Simulation summary

copper aluminum sulfide (Cu4AlS4) (I-42m, No. 121) | r²SCAN | K0 80 GPa
yttrium magnesium vanadium oxide (Y2MgVO6) (P21/c, No. 14) | r2SCAN+U | K0 180 GPa